Simulation summary

Cl at the Σ5 [001] symmetric tilt grain boundary with (210) boundary plane in fcc Cu, substituting for Cu, 3.5 solute atoms per nm² by r2SCAN (remark: the solute changed the boundary's structure) => min. Cl-Cu interatomic distance, d_min 2.33 angstrom, net Bader charge of the Cl solute atom -0.60 e, change in grain boundary normal expansion with respect to the clean boundary 0.52 angstrom